DFT results

formula; symmetry; method; remark; energy of formation [eV/atom]
hexagonal SnV3C2; P63/mmc, #194; MS0; -; -0.37
monoclinic Zr3TeS3Se2; Cm, #8; r2SCAN+rVV10; -; -1.63
TiIrRuSn; I-4m2; r2SCAN+rVV10; -; -0.63
monoclinic ordered In0.2Al0.2Ga0.6P0.2As0.8; Cm, #8; HSE06; -; -0.47
Mg2Cd4S3Se3; P3m1; r2SCAN+D3(BJ)-ATM; doubtful: it includes the strain energy of another functional's geometry; -1.05
MnZn3Se4; P-42m; N12; doubtful: it includes the strain energy of another functional's geometry; -0.50
monoclinic Sr2CN2ClBr; Cm, #8; optB88-vdW; -; -1.77
cubic TaHf3N; Pm-3m, #221; r2SCAN; -; -0.81
cubic InAu2Ti; Fm-3m, #225; r2SCAN; -; -0.34
monoclinic AsPTe3; P2/m, #10; PET-MAD-S 1.6+D3(BJ) (machine-learned potential); -; 0.08
orthorhombic ordered AlAs0.5Sb0.5; Pmm2, #25; PET-OMAD-S (machine-learned potential); -; -0.25
trigonal Sc2La4O9; P-3m1, #164; r2SCAN; -; -3.59
cubic InPtZrLi; F-43m, #216; PBEsol; -; -0.80
tetragonal SnCdNa2S4; I-4, #82; PBEsol; -; -0.79
LaLi2InO4; P-3m1; rev-vdW-DF2; -; -2.27
tetragonal PbB2Se4; I422, #97; PET-OMat-S (machine-learned potential); -; -0.23